DFT results

When a neutral P vacancy in Ga3PAs2 (space group P3m1) (24-atom cell, from the pure elements) is calculated with PBE+D3(BJ) (remark: doubtful), the defect formation energy is 3.01 eV.